Computed values

Formula, Case, Theory, Remark, Result
Si2H6 adsorbed on the silicon-terminated (112) face of tetragonal MoSi2 already carrying 16.9 silicon adatoms per square nanometer, slab area 1.24 × 10⁻¹⁴ cm² per cell, rev-vdW-DF2, the surface itself rearranges; the layer rearranges into a lower form than its reference; the layer has a lower arrangement that the search missed, net QTAIM charge on the adsorbate -0.05 e; ΔWF on adsorption -0.02 eV; largest harmonic frequency of the adsorbed species 2157 cm^-1
trisilylamine adsorbed on α-quartz SiO2(0001) with 9.7 geminal silanols per nm², "adsorbed without dissociation, 0.70/nm²", r2SCAN+rVV10, -, net atoms-in-molecules (Bader) charge on the adsorbate 0.02 e; adsorption-induced vacuum level shift -0.03 eV
"TiI4 on p(2×2)-O/Ru(0001), 0.25 ML O in hcp hollows", "adsorbed without dissociation, 0.99/nm²", r2SCAN+rVV10, "partly dissociated, with a bond stretched by over 18%; at best metastable, as a reacted form is lower in r2SCAN+rVV10; a bond of the surface opens", "net atoms-in-molecules (Bader) charge on the adsorbate 0.45 e; adsorbate-induced work-function shift, Δφ -0.12 eV"
OH on clean Cu(100), "adsorbed without dissociation, 0.99/nm²", r2SCAN+rVV10, -, "net atoms-in-molecules (Bader) charge on the adsorbate -0.63 e; adsorbate-induced work-function shift, Δφ -0.39 eV; adsorbate spin magnetic moment from Hirshfeld partitioning (absolute value) 0.00 Bohr magnetons"
SiH4 on amorphous HfO2 with 6.7 OH/nm², "adsorbed without dissociation, 0.84/nm²", r2SCAN+rVV10, "one small patch, and a learned potential made the glass", net atoms-in-molecules (Bader) charge on the adsorbate 0.00 e; adsorption-induced vacuum level shift -0.04 eV
CH3CCCCH2 on the Ru/Si-terminated CsCl-type RuSi(110) surface, -, rev-vdW-DF2, -, "net QTAIM charge on the adsorbate -1.61 e; adsorbate-induced work function change, one adsorbate per 0.97 nm² -0.68 eV; largest harmonic frequency of the adsorbed species 3100 cm^-1"
CCC(ads) on NiAl(110) with Al/Ni termination, -, rev-vdW-DF2, -, "net QTAIM charge on the adsorbate -2.19 e; adsorbate-induced work function change, one adsorbate per 0.94 nm² 0.05 eV; largest harmonic frequency of the adsorbed species 1640 cm^-1"
C2H6 on fluorinated α-Al2O3(0001) with 15.3 bridging F/nm², "adsorbed without dissociation, 0.73/nm²", r2SCAN+rVV10, -, net atoms-in-molecules (Bader) charge on the adsorbate 0.01 e; adsorption-induced vacuum level shift -0.01 eV
CH3CH(CH2)OH/Rh(111) adsorption system, -, rev-vdW-DF2, -, "net QTAIM charge on the adsorbate -0.08 e; adsorbate-induced work function change, one adsorbate per 1.01 nm² -0.89 eV; largest harmonic frequency of the adsorbed species 3531 cm^-1"
CH3CH2CH2C adsorbed on Si-terminated ZrSi2(021) (axes c < a < b), -, rev-vdW-DF2, -, "net QTAIM charge on the adsorbate -1.70 e; adsorbate-induced work function change, one adsorbate per 0.92 nm² -0.47 eV; largest harmonic frequency of the adsorbed species 3010 cm^-1"
"acetylacetone (enol) adsorbed on fluorinated rutile TiO2(110), with 5.2 terminal F and 5.2 bridging F per nm²", "adsorbed without dissociation, 0.87/nm²", r2SCAN+rVV10, "the gap nearly closes, so it's sensitive to the cell and method; the surface is metastable, as it has a lower form", net atoms-in-molecules (Bader) charge on the adsorbate 0.16 e; adsorption-induced vacuum level shift -0.59 eV
CH2CHCH2 adsorbed on Al/Ir-terminated IrAl(110), -, rev-vdW-DF2, -, "net QTAIM charge on the adsorbate -0.23 e; adsorbate-induced work function change, one adsorbate per 1.02 nm² -0.56 eV; largest harmonic frequency of the adsorbed species 3089 cm^-1"
"BMe3 adsorbed on bare Si(100), with buckled dimers (p(2×2))", "adsorbed without dissociation, 0.85/nm²", r2SCAN+rVV10, "at best metastable, as a reacted form is lower in r2SCAN+rVV10", net atoms-in-molecules (Bader) charge on the adsorbate -0.29 e; adsorption-induced vacuum level shift 0.33 eV
MgCp2 adsorbed on bare MgO(100), "adsorbed without dissociation, 0.71/nm²", r2SCAN+rVV10, -, net atoms-in-molecules (Bader) charge on the adsorbate -0.03 e; adsorption-induced vacuum level shift -0.20 eV
CHNC(CH3)NCH(ads) on CoAl(110) with Al/Co termination, -, rev-vdW-DF2, -, "net QTAIM charge on the adsorbate -1.71 e; adsorbate-induced work function change, one adsorbate per 0.91 nm² -1.15 eV; largest harmonic frequency of the adsorbed species 3032 cm^-1"
Ir(111)-adsorbed Ir(CF3C(O)CC(CF3)O)(CO)2, -, rev-vdW-DF2, -, "net QTAIM charge on the adsorbate -0.73 e; adsorbate-induced work function change, one adsorbate per 1.61 nm² 0.22 eV; largest harmonic frequency of the adsorbed species 2019 cm^-1"